Calculations on YMn6Sn3SiGe2 (space group P-6m2) with DFT (PBE) yield a magnetic moment per atom of 0.93 μB/atom.
Calculations on Fe3Ni3Au2 (space group P2/m) with DFT (PBEsol) yield a magnetic moment per atom of 1.25 μB/atom.
Calculations on TaCrN2 (space group P-6) with r2SCAN meta-GGA yield a magnetic moment per atom of 0.33 μB/atom.
Calculations on hcp nickel (0001) (space group P6_3/mmc) (film thickness 22.1 Å) with DFT-LDA yield a magnetic moment per atom of 0.60 μB/atom.